Within rev-vdW-DF2, atomic H adsorbed on Al-terminated θ-CuAl2(001) precovered with 10.9 N per nm² (1.46 nm² surface supercell) (remark: the surface itself rearranges; may include a further rebuilding of the surface) is found to have a shortest H–Al bond length between adsorbate and surface of 1.78 Å and a shortest H–Cu bond length between adsorbate and surface of 1.78 Å.